First-principles data

hexagonal PtYP [P-6m2], (11-20) facet, 12.2 Å thick / WC / D(E) averaged from about 0.2 eV below to about 0.2 eV above EF: 0.387 states/eV per atom
Ti6IrCo [I4/mmm] / hybrid DFT (HSE06) / magnetization M: 0.16 μB per atom
tetragonal Fe3Ti2Zr [P4/mmm], (1 1 0) facet, 4.2 Å thick / PBEsol+DMFT / largest screened d-shell local moment in the paramagnetic phase: 0.569 μ_B / largest instantaneous d-shell moment m_inst: 1.827 μ_B / mass enhancement factor: 1.538
monoclinic Sn2Tl2S3 [C2/c], neutral Sn-site vacancy (V_Sn), 28-atom cell, μi = μi(pure element) / OFR2 (remark: doubtful: it includes the strain energy of another functional's geometry) / defect formation energy: 1.43 eV